Computed values

Crystal & Symmetry & Theory & Result \\
\hline
Cu2O(OH)F & Cc & DFT-r2SCAN & mean atomic volume 12.4 Å3/atom \\
LiHf2Ir5B2 & P4/mbm & DFT-PBE & formation enthalpy -0.72 eV/atom \\
LiLuGe & P-62m & DFT-r2SCAN & mean atomic volume 19.0 Å3/atom \\
ZrReSi (zirconium rhenium silicide) & #139 & DFT-PBE & density 9.80 g/cm^3; cohesive energy of the solid 6.79 eV/atom; DOS at EF 0.66 per eV per atom \\
A-type Lu2O3 & - & DFT-HSE06 & net magnetic moment μ 0.00 μB/atom \\
V2ClF5 & #44 & DFT-r2SCAN & maximum local moment m_max 1.52 μ_B; volume magnetization μ0M 0.00 T; ferromagnetic stabilization energy relative to the lowest competing magnetic order -4 meV per magnetic atom \\
FrLiMgI4 (francium lithium magnesium iodide) & #40 & DFT-r2SCAN & formation enthalpy -1.42 eV/atom \\
CoMnO(AsO4) & #15 & a test of r2SCAN+U's magnetic order (no splitting calculated) & HSE06 mean altermagnetic band splitting 0.000 eV \\